harmonic transition-state theory on rev-vdW-DF2 run on the reaction SiCl3F* → SiCl2F* + Cl* on Si/Ti-terminated Ti5Si3(0001) (remark: this method missed its lab check on barriers; the program warned about an electronic state; the barrier may be too low, as DFT didn't follow the whole path) finished: log10 of the rate constant of the forward reaction in s⁻¹ at 200 °C = 12.3, log10 of the rate constant of the forward reaction in s⁻¹ at 300 °C = 12.3, log10 of the rate constant of the forward reaction in s⁻¹ at 400 °C = 12.3, log10 of the reverse rate constant in s⁻¹ at 300 °C, per site at unit coverages = -4.9, log10 of the reactive sticking coefficient at 300 °C = 0.0
harmonic transition-state theory on optB88-vdW//rev-vdW-DF2 run on reaction of adsorbed SiN(CH3)2 with adsorbed H to give adsorbed HN(CH3)2 and adsorbed Si on the (110) surface of CoSi2 terminated by both Co and Si (remark: the same calculation in rev-vdW-DF2 missed its lab check on barriers; the saddle is only one stage's, and another may be higher; DFT didn't follow the whole path) finished: log10 of the forward rate constant in s⁻¹ at 200 °C, per site at unit coverages = -0.3, log10 of the forward rate constant in s⁻¹ at 300 °C, per site at unit coverages = 2.1, log10 of the forward rate constant in s⁻¹ at 400 °C, per site at unit coverages = 3.7, log10 of the reverse rate constant in s⁻¹ at 300 °C, per site at unit coverages = 6.1